First-principles data

Sn6S5 (space group C2/m, no. 12) (-1.6% [001] uniaxial strain) was studied in r2SCAN, where its mean density of states in a window of roughly ±0.4 eV centred on EF equals 0.256 states/eV per atom, its strain-induced change in total energy equals 0.629 meV per atom and its uniaxial stress (+ tensile, − compressive) equals -0.507 GPa.
In2SnSe (space group Amm2, no. 38) was studied in HSE06 (remark: doubtful), where its mean density of states in a window of roughly ±0.4 eV centred on EF equals 0.263 states/eV per atom.
Within vdW-DF-cx, Al2TaC2 (space group Imm2, no. 44) is found to have a mean density of states in a window of roughly ±0.4 eV centred on EF of 0.363 states/eV per atom.
Ru2SiGe (space group P-3m1, no. 164) was studied in WC, where its mean density of states in a window of roughly ±0.4 eV centred on EF equals 0.234 states/eV per atom.
Within PBEsol+SOC, Pt6Al8Si (space group R-3, no. 148) is found to have a mean density of states in a window of roughly ±0.4 eV centred on EF of 0.187 states/eV per atom.
Within r²SCAN+D3(BJ), Hf2NbTe6 (space group P-31m) (P-31m order with 33% unlike pairs) is found to have a mean density of states in a window of roughly ±0.4 eV centred on EF of 0.411 states/eV per atom and a configurational energy relative to the ordered P-31m structure containing 67% unlike pairs of -7.582 meV per atom.
Within r2SCAN, Sr4Cu6AlGa (space group Fmm2, no. 42) is found to have a mean density of states in a window of roughly ±0.4 eV centred on EF of 0.539 states/eV per atom.
Within LDA, MnNi5Al (space group P4/mmm, no. 123) (remark: not the ground state) is found to have a mean density of states in a window of roughly ±0.4 eV centred on EF of 1.019 states/eV per atom and a highest spin magnetic moment among all atomic sites of 2.574 Bohr magnetons.
Within PBEsol, R-phase NiTi (space group P-3, no. 147) (-0.5% [0001] uniaxial strain) is found to have a mean density of states in a window of roughly ±0.4 eV centred on EF of 1.192 states/eV per atom, a strain-induced change in total energy of 0.083 meV per atom and a uniaxial stress (+ tensile, − compressive) of -0.494 GPa.
HfMn2Ni9 (space group P4/mmm, no. 123) (+1.5% [100] uniaxial strain) was studied in r2SCAN, where its mean density of states in a window of roughly ±0.4 eV centred on EF equals 0.596 states/eV per atom, its spin polarization around the Fermi energy equals -27.02 %, its highest spin magnetic moment among all atomic sites equals 3.706 Bohr magnetons, its strain-induced change in total energy equals 1.287 meV per atom and its uniaxial stress (+ tensile, − compressive) equals 2.373 GPa.
Cu4Ge2SeSTe4 (space group Cm) was studied in PBEsol, where its mean density of states in a window of roughly ±0.4 eV centred on EF equals 0.297 states/eV per atom.
Co8Fe4Si3Ge (space group Pm-3m) was studied in PBEsol, where its mean density of states in a window of roughly ±0.4 eV centred on EF equals 1.175 states/eV per atom, its spin polarization around the Fermi energy equals -67.80 % and its highest spin magnetic moment among all atomic sites equals 2.678 Bohr magnetons.